Computed values

rhombohedral AsSb2Te4 in No. 166 by DFT-LDA (remark: without LO-TO splitting) => highest phonon wavenumber at q = 0 (without LO–TO splitting) 155 cm-1